{"formula": "clean Ru(0001)", "case": "reaction Rh(acac)3 → C15H20O6Rh* + H* (by C-H scission; Rh(acac)3 = tris(acetylacetonato)rhodium) at a full inhibitor layer of aniline (bound by aniline → C6H6N* + ½ H2; 1.9 per nm²), less one molecule per cell,, 1.57 nm² cell, gas at 10 Pa", "xc": "transition-state theory on r²SCAN+rVV10", "remark": "not checked against measurements; assumes that the H is carried off; with estimated vibrations", "log10 of the net rate per site in s⁻¹ at 150 °C, ignoring competing reactions": 4.1, "log10 of the net rate per site in s⁻¹ at 250 °C, ignoring competing reactions": 4.1, "log10 of the net rate per site in s⁻¹ at 350 °C, ignoring competing reactions": 4.0}
{"formula": "clean W(110)", "case": "reaction [C4H9S]* + Mo(MeCp)(CO)2(NO) → MeCp* + [C4H9S]Mo(CO)2(NO) (Mo(MeCp)(CO)2(NO) = dicarbonyl(methylcyclopentadienyl)(nitrosyl)molybdenum) at a full inhibitor layer of butanethiol (bound by BuSH → C4H9S* + ½ H2; 6.1 per nm²), less one molecule per cell,, 1.48 nm² cell, gas at 10 Pa", "xc": "transition-state theory on r²SCAN+rVV10", "remark": "not checked against measurements; from a constrained structure, not a true saddle; the final products' energy is unknown; the reference layer relaxed to a lower form; with estimated vibrations", "log10 of the net rate per site in s⁻¹ at 150 °C, ignoring competing reactions": -32.4, "log10 of the net rate per site in s⁻¹ at 250 °C, ignoring competing reactions": -27.2, "log10 of the net rate per site in s⁻¹ at 350 °C, ignoring competing reactions": -23.7}
{"formula": "amorphous HfO2 surface with an OH density of 6.7 nm⁻²", "case": "reaction Ge2H6 → Ge2H5* + H* (with the H going to the surface's O), 1.19 nm² cell, gas at 10 Pa", "xc": "transition-state theory on r²SCAN+rVV10", "remark": "this method missed its lab check on sticking probabilities; one patch of a glass that a learned potential made; other bonds change too; the product can fall back, so it assumes a further step that takes 1 s; with estimated vibrations", "log10 of the net rate per site in s⁻¹ at 150 °C, ignoring competing reactions": -10.5, "log10 of the net rate per site in s⁻¹ at 250 °C, ignoring competing reactions": -11.0, "log10 of the net rate per site in s⁻¹ at 350 °C, ignoring competing reactions": -11.3, "log10 of the net rate per site in s⁻¹ at 450 °C, ignoring competing reactions": -11.6}
{"formula": "amorphous Si3N4 with 4.3 NH2 and 4.3 NH per nm²", "case": "reaction N-H* + SiHCl3 → N-SiHCl2* + HCl, 1.16 nm² cell, gas at 10 Pa", "xc": "transition-state theory on HSE06-D3(BJ)//r²SCAN+rVV10", "remark": "r2SCAN+rVV10 missed its lab check on sticking probabilities; a lower path may exist; an adduct forms first, over the path's highest saddle; includes a surface proton's move; its edge-sharing tetrahedra may be unusually reactive; one patch of a glass that a learned potential made; the adsorbed by-product has given its proton to another atom; the slab has a lower form", "log10 of the net rate per site in s⁻¹ at 150 °C, ignoring competing reactions": 2.9, "log10 of the net rate per site in s⁻¹ at 250 °C, ignoring competing reactions": 2.3, "log10 of the net rate per site in s⁻¹ at 350 °C, ignoring competing reactions": 1.8, "log10 of the net rate per site in s⁻¹ at 450 °C, ignoring competing reactions": 1.5}
{"formula": "clean Cu(111)", "case": "reaction HfI4 → HfI3* + I* at a full inhibitor layer of butylphosphonic acid (bound by BuPO3H2 → PC4H10O3* + ½ H2; 5.4 per nm²), less one molecule per cell,, 1.48 nm² cell, gas at 10 Pa", "xc": "transition-state theory on rev-vdW-DF2//r²SCAN+rVV10", "remark": "not checked against measurements; a lower path may exist; from a constrained structure, not a true saddle; the inhibitors move aside, over an unknown barrier; the reference layer relaxed to a lower form; the top may be a constrained point on the way into the layer; with estimated vibrations", "log10 of the net rate per site in s⁻¹ at 150 °C, ignoring competing reactions": -29.4, "log10 of the net rate per site in s⁻¹ at 250 °C, ignoring competing reactions": -24.2, "log10 of the net rate per site in s⁻¹ at 350 °C, ignoring competing reactions": -20.6}
{"formula": "model SiOCH: methylated a-SiO2, 2.8 Si-CH3 nm⁻², 1.4 OH nm⁻²", "case": "reaction O-H* + Si(NCO)4 → O-Si(NCO)3* + HNCO at a full inhibitor layer of (dimethylamino)trimethylsilane (bound by SiMe3(NMe2) + H* → SiC3H9* + C2H7N; 0.7 per nm²), 1.45 nm² cell, gas at 10 Pa", "xc": "transition-state theory on ωB97M-V//r²SCAN+rVV10", "remark": "not checked against measurements; one patch of a glass that a learned potential made; the slab may have a lower form; with estimated vibrations", "log10 of the net rate per site in s⁻¹ at 150 °C, ignoring competing reactions": -15.2, "log10 of the net rate per site in s⁻¹ at 250 °C, ignoring competing reactions": -12.8, "log10 of the net rate per site in s⁻¹ at 350 °C, ignoring competing reactions": -11.2}
{"formula": "clean TiN(100)", "case": "reaction [C2H4S2]H* + MoO2Cl2 → [C2H4S2]MoO2Cl* + HCl at a full inhibitor layer of 1,2-ethanedithiol (bound by ethanedithiol → C2H5S2* + ½ H2; 3.4 per nm²), 1.78 nm² cell, gas at 10 Pa", "xc": "transition-state theory on optB88-vdW//r²SCAN+rVV10", "remark": "not checked against measurements; a higher saddle may lie on the way; an unconfirmed saddle; the reference layer relaxed to a lower form; with estimated vibrations", "log10 of the net rate per site in s⁻¹ at 250 °C, ignoring competing reactions": 2.2, "log10 of the net rate per site in s⁻¹ at 400 °C, ignoring competing reactions": 4.0, "log10 of the net rate per site in s⁻¹ at 550 °C, ignoring competing reactions": 3.7}